Computed values

Within DFT-r2SCAN, a Lu atom occupying a Mg lattice site in geikielite (magnesium titanate) (space group R-3, #148) (1/8 substitution) (remark: doubtful) is found to have a substitutional energy of -0.8 eV.
Within DFT-PBEsol, Cd substituting for In in InAl5P3Sb3 (space group P3m1) (1 in 4) is found to have a substitutional energy of -0.1 eV.
Within DFT-PBEsol, a Ru atom occupying a Zn lattice site in chalcopyrite zinc germanium phosphide (space group I-42d, #122) (1/8 substitution) is found to have a substitutional energy of 1.1 eV.
Within DFT-r2SCAN, a Ga atom occupying a Zn lattice site (next to 6 La and 3 Mg) in MgLaZn (space group P31m, #157) (1/9 substitution) is found to have a substitutional energy of -0.8 eV.
Within DFT-PBEsol, a Bi atom occupying a Mg lattice site in MgPb<sub>2</sub>SnS<sub>4</sub> (space group P-1, #2) (1/4 substitution) (remark: doubtful) is found to have a substitutional energy of 2.5 eV.
A Be atom occupying a Bi lattice site in rhombohedral bismuth selenide (space group R-3m, #166) (1/14 substitution) was studied in PET-OMAD-S+D3(BJ) (machine-learned potential), where its substitutional energy equals 0.5 eV.
A Sc atom occupying a Ca lattice site in ordered Ba<sub>0.5</sub>Sr<sub>0.25</sub>Ca<sub>0.25</sub> (space group F-43m, #216) (1/8 substitution) was studied in DFT-HSE06 (remark: doubtful: it includes the strain energy of another functional's geometry), where its substitutional energy equals 1.2 eV.
Within DFT-r2SCAN, Mn substituting for Fe (next to 4 B, 5 Co, 3 Fe and 3 Ni) in Fe3Co4NiB4 (space group Cm) (1 in 9) is found to have a substitutional energy of -0.4 eV.
Within r2SCAN+D3(BJ)-ATM, a F atom occupying an O lattice site (site 3 of 4) in CaZrTi<sub>2</sub>O<sub>7</sub> (space group C2, #5) (1/21 substitution) (remark: doubtful: it includes the strain energy of another functional's geometry) is found to have a substitutional energy of 0.7 eV.
Within optB88-vdW, Mg substituting for Na (site 1 of 2) in C14 Laves phase Na2Ba (space group P63/mmc) (1 in 24) (remark: doubtful: it includes the strain energy of another functional's geometry) is found to have a substitutional energy of -0.1 eV.
Within DFT-r2SCAN, a Sb atom occupying a Te lattice site (site 1 of 5) in ordered GeS<sub>0.375</sub>Te<sub>0.625</sub> (space group Pm, #6) (1/10 substitution) (remark: doubtful: it includes the strain energy of another functional's geometry) is found to have a substitutional energy of 0.6 eV.
Within DFT-r2SCAN, Ta substituting for Zr in Zr2N2Te (space group P-3m1) (1 in 12) is found to have a substitutional energy of 2.0 eV.
Within DFT-PBEsol, a Zr atom occupying an Y lattice site (14-fold site) in Y<sub>6</sub>RuIn<sub>2</sub> (space group P31m, #157) (1/18 substitution) is found to have a substitutional energy of 0.0 eV.
A Pt atom occupying a Hg lattice site in cinnabar-type mercury selenide (1/12 substitution) was studied in PET-OMat-S (machine-learned potential) (remark: doubtful: it includes the strain energy of another functional's geometry), where its substitutional energy equals 0.8 eV.
A Zr atom occupying a Hf lattice site in HfTiGe (space group P4/nmm, #129) (1/8 substitution) was studied in DFT-r2SCAN, where its substitutional energy equals -0.2 eV.
A Se atom occupying a S lattice site (4-fold site) in Sc<sub>3</sub>S<sub>4</sub> (space group P-1, #2) (1/16 substitution) was studied in DFT-PBEsol, where its substitutional energy equals 0.5 eV.